With r2SCAN+rVV10, we obtain for the reaction O-SiH3* + iPrOH → O-SiH2(OiPr)* + H2 (co-reactant's ligand exchange; following O-H* + SiH3(NiPr2) → O-SiH3* + HNiPr2; the grafted Si is bonded to one O of the surface) on α-cristobalite SiO2(101) with 4.9 single silanols per nm² (1.63 nm² cell) (remark: not checked against measurements) a binding energy of the reactant to the surface (negative if bound) of -0.92 eV, an E(separated products) − E(separated reactants) of -1.46 eV, a reaction energy ΔE_r before product desorption, referenced to the separated reactants of -1.52 eV and a desorption energy E_des of the gaseous product of 0.06 eV.
With PBEsol ΔSCF on r2SCAN+rVV10 geometries, we obtain for a C atom (bonded to 2 H, C and S) of intact adsorbed EtSH on Si(111)-2×2 with adatoms plus rest atoms, clean (θ = 0.65 nm⁻²) (remark: not checked against measurements; the real surface's full reconstruction is left out; at best metastable, as a reacted form is lower; less sure, as electrons probably drifted into a level that the hole pulls down) a CLS of C 1s relative to C bonded to 2 H, C and S in ethanethiol vapour of -0.58 eV.
With PBEsol on r2SCAN geometries, we obtain for the recoil ejection of N from the surface of AlN(0001), with OH on three in four of the top Al atoms and H2O on the rest (kick along the outward normal to the N atom, which has 4 N-Al bonds to the surface and lies 2.87 Å below the highest atom, 1.00 nm² cell at 0 K) (remark: not checked against measurements) an energy cost of removing a neutral nitrogen atom with all atomic positions fixed of 11.41 eV.
With harmonic transition-state theory on rev-vdW-DF2, we obtain for conversion of surface-bound cyclo[C(CH2)CCCHCH(O)] to cyclo[C(CH)CCCHCH(O)] by O adatoms, with OH* as co-product, on Ir(100) (remark: this method missed its lab check on barriers) a log10 of the forward rate constant in site⁻¹ s⁻¹ at 200 °C and unit coverages of 1.0, a log10 of the forward rate constant in site⁻¹ s⁻¹ at 300 °C and unit coverages of 3.0, a log10 of the forward rate constant in site⁻¹ s⁻¹ at 400 °C and unit coverages of 4.5 and a lg(k_rev/s⁻¹) at 300 °C, site-normalised, unit coverages of 5.1.
Calculations on a C atom (bonded to H and 2 C, and to Co of the surface; one of 3 alike) of intact adsorbed benzotriazole on pristine Co(0001) (θ = 1.19 nm⁻²) with RPBE ΔSCF on r2SCAN+rVV10 geometries (remark: its lab check passed, but had no case like this) yield a BE(C 1s) relative to the Fermi edge with single-line experimental calibration of 284.64 eV.
With r2SCAN+rVV10, we obtain for the etch step CCl4(g) → CCl3 (near the surface, with no covalent bond to it) + Cl (on 1 Si), with the surface's N-Si and N-Si parted (CCl4 breaking its C-Cl bond) on β-Si3N4(10-10) (clean surface) (cell area 1.32 nm²) (remark: a lower product lies off this path) a Δμ_z per cell (surface with adsorbed products − initial surface, z pointing out of the surface) of 0.03 e Å.
With DD-PBE0 on HSE06 geometries, we obtain for Si on Hf's site next to W on Hf's site in monoclinic HfO2 [P21/c] (charge 0, spin 1, about C1 symmetry, nucleus: Hf with 7 O at 2.07 to 2.30 Å, 3.33 Å from the atom with the most spin) a site spin magnetisation (Voronoi-cell integration) of 0.005 electrons.
Calculations on a shorted capacitor of wurtzite ZnO (0001) between Co(0001) electrodes (8 cation planes thick, hcp Co strained to fit the film, abrupt single-domain model) with RPBE on r2SCAN+rVV10 geometries (remark: the same calculation in r2SCAN+rVV10 missed its lab check; an electrode reconstructed; carriers spilled into the film in r2SCAN+rVV10, so barriers and fields reflect a pinned band edge, not the interface; includes any change in the interface's bonding) yield a change in the interfacial barrier E_C − E_F on ferroelectric switching (P away from minus toward the electrode) of -0.82 eV.